Calculated properties

migration of interstitial N along the Σ5 (310) symmetric tilt grain boundary about [001] in CsCl-structured RhAl
functional: r²SCAN
remark: not checked against measurements
E$_{seg}$ relative to the same defect in bulk RhAl (negative = bound): -2.76 eV